Simulation summary

Y3Rh9Sn3P2 (P-62m, #189) by r2SCAN => ωp 3.20 eV, root-mean-square Fermi velocity 3.94 ×10⁵ m/s, ρλ 23.0 ×10⁻¹⁶ Ω m², ħω_p,min 1.68 eV, ωp,max 5.00 eV, product of resistivity and electron mean free path along the most favourable axis 10.2 ×10⁻¹⁶ Ω m²
Y7C2Sb3 (Cmmm, #65) by r2SCAN => density of states at the Fermi level 0.53 per eV per atom
Ba2AuO3 (Cmcm) by r2SCAN => Bader volume averaged over Ba sites 23.9 Å^3, Bader volume averaged over Au sites 19.9 Å^3, Bader volume averaged over O sites 14.4 Å^3
SrNiSb (C2/m, #12) by r2SCAN+rVV10 => DOS at EF with SOC 0.67 per eV per atom
GdYF6 (P-6, #174) by r2SCAN => gadolinium site moment 6.88 μB
Y2TaIr3 (P6_3/mmc, #194) by r2SCAN => ωp 3.40 eV, root-mean-square Fermi velocity 3.57 ×10⁵ m/s, ρλ 16.2 ×10⁻¹⁶ Ω m², ħω_p,min 3.34 eV, ωp,max 3.50 eV, product of resistivity and electron mean free path along the most favourable axis 16.1 ×10⁻¹⁶ Ω m²
CaSc2I6 (P-1, #2) by r2SCAN+rVV10 => electron band mass 12.00 m_0
C18H20N4O4 (P1, #1) by r2SCAN+rVV10 => bulk modulus 16 GPa
Ti2Mo3Si4 (P2_1/c, #14) by r2SCAN => shortest Si–Si distance 2.41 Å, NN Mo–Si separation 2.43 Å, NN Ti–Si separation 2.60 Å
rhombohedral PrOF by r2SCAN shifted to the HSE06 gap => static index of refraction (electronic only) 1.82, clamped-ion dielectric permittivity ε(∞) 3.29, optical constant n at 589 nm 1.84, long-wavelength birefringence 0.031, birefringence (λ = 589 nm) 0.033, Vd 51
NaCeNiF6 (P-31c, #163) by r2SCAN+U shifted to the HSE06 gap => static index of refraction (electronic only) 1.47, clamped-ion dielectric permittivity ε(∞) 2.17, optical constant n at 589 nm 1.48, long-wavelength birefringence 0.046, birefringence (λ = 589 nm) 0.048, Vd 84
ZnGa4Sn (P6/mmm, #191) by r2SCAN => Im ε_inter at ħω = 0.5 eV 242, Im ε_inter at ħω = 0.75 eV 182, Im ε_inter at ħω = 1 eV 103, Im ε_inter at ħω = 1.25 eV 60, Im ε_inter at ħω = 1.5 eV 42, Im ε_inter at ħω = 2 eV 17
LaCoNiSi2 (I-4m2, #119) by r2SCAN => ρλ figure of merit along the worst transport axis 16.7 ×10⁻¹⁶ Ω m², transport spin polarisation 32 %
EuSb2O4Cl (P4/mmm, #123) by r2SCAN => absolute local spin moment on Eu including SOC 5.96 μB
KPbAs (P6_3mc, #186) by r2SCAN+rVV10 => electron band mass 0.26 m_0
YRuGa2 (Pnma, #62) by r2SCAN => Im ε_inter at ħω = 0.5 eV 47, Im ε_inter at ħω = 0.75 eV 32, Im ε_inter at ħω = 1 eV 25, Im ε_inter at ħω = 1.25 eV 19, Im ε_inter at ħω = 1.5 eV 21, Im ε_inter at ħω = 2 eV 21
Zr4IrCu (I422) by r2SCAN => density of states at the Fermi level 1.04 per eV per atom
LaFe2Al9 (P6/mmm, #191) by r2SCAN => bulk modulus 93 GPa
Ag2TaBr8 (P2/m, #10) by r2SCAN+rVV10 => Im ε_inter at ħω = 3 eV 3.2, Im ε_inter at ħω = 5 eV 1.3
Fr2RbTaPo4 (I-42m, #121) by r2SCAN shifted to the HSE06 gap with spin–orbit coupling => static index of refraction (electronic only) 2.44, clamped-ion dielectric permittivity ε(∞) 5.96, optical constant n at 589 nm 2.86, long-wavelength birefringence 0.029, birefringence (λ = 589 nm) 0.032, photon energy hν at the 1 per micron onset of direct absorption 1.41 eV
Ba3Y2TcO9 (P-3m1) by r2SCAN => occupation n_2p per O atom 5.0, occupied O 2p band center relative to the Fermi level -2.97 eV
NbRh6In5 (Cmmm, #65) by r2SCAN => Bader volume averaged over Nb sites 12.9 Å^3, Bader volume averaged over Rh sites 18.0 Å^3, Bader volume averaged over In sites 15.2 Å^3
Y2SbSe (Pmmn, #59) by r2SCAN+rVV10 => ρλ figure of merit along the worst transport axis 25.2 ×10⁻¹⁶ Ω m²
Tl2U2SnTe6 (C2/m, #12) by r2SCAN+rVV10 => absolute local spin moment on U including SOC 2.07 μB, total spin moment M_spin with spin–orbit coupling (SOC) 3.84 μB per formula unit